Simulation summary

Compound, Symmetry, Theory, Result
B6Hf2V, P6/mmm, DFT-r2SCAN, absolute value of the spin moment μS at the V site (SOC included) 0.89 μB
NiSe3U, Pnma, DFT-r2SCAN, absolute value of the spin moment μS at the U site (SOC included) 1.88 μB; spin contribution to the total magnetic moment with SOC 1.89 μB per formula unit
CSc6Sn2, Fm-3m, DFT-r2SCAN, absolute value of the spin moment μS at the Sc site (SOC included) 0.21 μB; spin contribution to the total magnetic moment with SOC 2.84 μB per formula unit
Al6HfNi6, Immm, DFT-r2SCAN, absolute value of the spin moment μS at the Ni site (SOC included) 0.15 μB; spin contribution to the total magnetic moment with SOC 0.89 μB per formula unit
CrTa2O5N, P21, r²SCAN+U, absolute value of the spin moment μS at the Cr site (SOC included) 2.43 μB
AsFeO5Pa, C2/c, r²SCAN+U, absolute value of the spin moment μS at the Fe site (SOC included) 3.27 μB
AgGdRaTe3, Cmcm, r²SCAN+rVV10, absolute value of the spin moment μS at the Gd site (SOC included) 6.99 μB
Cs2K3PuO6, C2/m, r²SCAN+U, absolute value of the spin moment μS at the Pu site (SOC included) 1.18 μB; spin contribution to the total magnetic moment with SOC 0.97 μB per formula unit
BaGaWO5, C2/c, r²SCAN+U, absolute value of the spin moment μS at the W site (SOC included) 0.44 μB
KSrPuCl6, P-31c, r²SCAN+rVV10, absolute value of the spin moment μS at the Pu site (SOC included) 4.55 μB; spin contribution to the total magnetic moment with SOC 4.86 μB per formula unit
FeMg14Sb, P-6m2, DFT-r2SCAN, absolute value of the spin moment μS at the Fe site (SOC included) 3.13 μB; spin contribution to the total magnetic moment with SOC 2.64 μB per formula unit
BiMnSe2, R-3m, r²SCAN+rVV10, absolute value of the spin moment μS at the Mn site (SOC included) 3.83 μB; spin contribution to the total magnetic moment with SOC 3.94 μB per formula unit